DFT results

With SevenNet-l3i5 (machine-learned potential), we obtain for Ta2Hf2CN3 (#156) a Hill shear modulus of 130.3 GPa, a Young's modulus (Voigt–Reuss–Hill average) of 343.5 GPa, a single-crystal elastic constant C11 of 478.1 GPa, a single-crystal elastic constant C12 of 221.0 GPa, a single-crystal elastic constant C13 of 221.2 GPa and a single-crystal elastic constant C33 of 560.6 GPa.
Calculations on SnNiScLi (#216) with MACE-MPA-0+D3(BJ) (machine-learned potential) yield a Hill shear modulus of 76.65 GPa, a Young's modulus (Voigt–Reuss–Hill average) of 186.3 GPa, a single-crystal elastic constant C11 of 179.8 GPa, a single-crystal elastic constant C12 of 73.89 GPa, a single-crystal elastic constant C44 of 98.25 GPa and a polycrystalline Poisson's ratio ν (Hill average) of 0.215.
With MACE-MPA-0 (machine-learned potential), we obtain for Pt4P3N5 (#146) a Hill shear modulus of 39.97 GPa, a Young's modulus (Voigt–Reuss–Hill average) of 107.6 GPa, a highest Γ-point phonon frequency of the simulation cell of 1356 cm^-1, an energy of mixing ΔE_mix (reference states: PtN2 and PtP2, both in space group Pa-3) of 102.2 meV per atom, a polycrystalline Poisson's ratio ν (Hill average) of 0.346 and a longitudinal acoustic velocity (polycrystalline average) of 4.041 km/s.
Calculations on MoTa3C4 (#47) with PET-MAD-S 1.6 (machine-learned potential) yield a Hill shear modulus of 136.3 GPa, a Young's modulus (Voigt–Reuss–Hill average) of 349.9 GPa, a polycrystalline Poisson's ratio ν (Hill average) of 0.283, a longitudinal acoustic velocity (polycrystalline average) of 5.873 km/s, a vt (polycrystal) of 3.228 km/s and a Debye temperature (elastic) of 483.2 K.
With MACE-MPA-0 (machine-learned potential), we obtain for Al4SrBaO8 (#162) a Hill shear modulus of 47.61 GPa, a Young's modulus (Voigt–Reuss–Hill average) of 122.2 GPa, a single-crystal elastic constant C11 of 178.9 GPa, a single-crystal elastic constant C12 of 81.96 GPa, a single-crystal elastic constant C13 of 45.97 GPa and a single-crystal elastic constant C33 of 149.5 GPa.
Calculations on MgCd2ZnSe4 (P-42m) with PET-OMat-S (machine-learned potential) yield a Hill shear modulus of 18.48 GPa, a Young's modulus (Voigt–Reuss–Hill average) of 48.98 GPa, a single-crystal elastic constant C11 of 62.27 GPa, a single-crystal elastic constant C12 of 38.70 GPa, a single-crystal elastic constant C13 of 39.31 GPa and a single-crystal elastic constant C33 of 60.90 GPa.
With PET-OMat-S (machine-learned potential), we obtain for GaBNAs (Pmc21) a Hill shear modulus of 72.71 GPa, a Young's modulus (Voigt–Reuss–Hill average) of 183.7 GPa, a polycrystalline Poisson's ratio ν (Hill average) of 0.263, a longitudinal acoustic velocity (polycrystalline average) of 6.468 km/s, a vt (polycrystal) of 3.668 km/s and a Debye temperature (elastic) of 516.2 K.
Calculations on ZrSi2O6 (#162) with PET-MAD-S 1.6 (machine-learned potential) yield a Hill shear modulus of 149.8 GPa, a Young's modulus (Voigt–Reuss–Hill average) of 374.9 GPa, a single-crystal elastic constant C11 of 495.0 GPa, a single-crystal elastic constant C12 of 160.1 GPa, a single-crystal elastic constant C13 of 145.6 GPa and a single-crystal elastic constant C33 of 389.1 GPa.
With PET-MAD-S 1.6 (machine-learned potential), we obtain for V2W3N5 (P-6m2) a Hill shear modulus of 165.8 GPa, a Young's modulus (Voigt–Reuss–Hill average) of 423.1 GPa, a single-crystal elastic constant C11 of 543.3 GPa, a single-crystal elastic constant C12 of 200.9 GPa, a single-crystal elastic constant C13 of 168.3 GPa and a single-crystal elastic constant C33 of 674.0 GPa.
Calculations on LaBa2AsO6 (#12) with MACE-MPA-0 (machine-learned potential) yield a Hill shear modulus of 54.01 GPa, a Young's modulus (Voigt–Reuss–Hill average) of 141.2 GPa, a polycrystalline Poisson's ratio ν (Hill average) of 0.307, a longitudinal acoustic velocity (polycrystalline average) of 5.536 km/s, a vt (polycrystal) of 2.920 km/s and a Debye temperature (elastic) of 391.3 K.
With PET-OMat-S+D3(BJ) (machine-learned potential), we obtain for SrSiN2 (I-42d) a Hill shear modulus of 74.57 GPa, a Young's modulus (Voigt–Reuss–Hill average) of 189.4 GPa, a single-crystal elastic constant C11 of 306.3 GPa, a single-crystal elastic constant C12 of 61.56 GPa, a single-crystal elastic constant C13 of 105.2 GPa and a single-crystal elastic constant C33 of 142.0 GPa.
Calculations on Ba2La2Ag2SeS5 (Cm) with SevenNet-0 (machine-learned potential) yield a Hill shear modulus of 19.00 GPa, a Young's modulus (Voigt–Reuss–Hill average) of 50.07 GPa, a polycrystalline Poisson's ratio ν (Hill average) of 0.318, a longitudinal acoustic velocity (polycrystalline average) of 3.745 km/s, a vt (polycrystal) of 1.936 km/s and a Debye temperature (elastic) of 213.8 K.